Computed values

formula, symmetry, theory, remark, formation energy per atom [eV atom⁻¹]
monoclinic Cd₄SnSiO₈, P2/m, optB88-vdW, -, -1.71
hexagonal TaPd₂Al, P6₃/mmc, r2SCAN+rVV10, doubtful: it includes the strain energy of another functional's geometry, -0.47
cubic MnRh₂S₄, Fd3̄m, DFT (PBEsol), -, -0.58
trigonal NbW₂S₄Se₂, P3̄m1, rMS-RPBEl, doubtful: it includes the strain energy of another functional's geometry, -0.47